First-principles data

M-phase (P21/c) Hf0.5Zr0.5O2 (010) film with 6 layers of metal ions and vacuum on both sides, hafnium and zirconium in alternating planes, 1 × (replacement of 3 O with 2 N) on each side per 27 Å² surface cell / r2SCAN+rVV10 (remark: not checked against measurements) / cation layer 1–2 spacing (numbering from the higher-E_vac side) 2.158 angstrom